{"compound": "trigonal Bi1 In1 S2", "space_group": "P3m1, No. 156", "method": "DFT (r2SCAN)", "calculated minimum vertical band gap [eV]": 1.864}
{"compound": "spinel ZnIn2O4", "space_group": "Fd-3m", "system": "+2.4% uniaxial strain along [001], other dimensions held", "method": "HSE06@PBE", "calculated minimum vertical band gap [eV]": 2.494}
{"compound": "ordered MoSe0.5S1.5", "system": "two-dimensional (2D) nanosheet, biaxial in-plane strain ε = +1.6%", "method": "HSE06@PBE", "calculated minimum vertical band gap [eV]": 1.902}
{"compound": "Rb2NaAgTi2O6", "space_group": "C2", "method": "r²SCAN+rVV10", "calculated minimum vertical band gap [eV]": 2.798}
{"compound": "TiGeO4", "space_group": "Cmmm", "method": "DFT (PBE)", "calculated minimum vertical band gap [eV]": 1.312}
{"compound": "trigonal Hf2 S5 Se1 Zr1", "space_group": "P3m1, No. 156", "system": "(0001) in-plane biaxial strain of +1.5%, no out-of-plane cell relaxation", "method": "DFT (LDA)", "calculated minimum vertical band gap [eV]": 1.029}
{"compound": "CdI2-type MgBr2", "space_group": "P-3m1, No. 164", "system": "(0001) in-plane biaxial strain of +1%, no out-of-plane cell relaxation", "method": "GW (G₀W₀@PBE)", "calculated minimum vertical band gap [eV]": 6.327, "experiment": "unstrained MgBr2 (P-3m1): band gap 8.2 eV"}
{"compound": "monoclinic Ge2 Hf1 O8 Zr1", "space_group": "C2/m, No. 12", "system": "[010] axis strained uniaxially by +0.5%", "method": "GW (G₀W₀@PBE)", "calculated minimum vertical band gap [eV]": 2.922}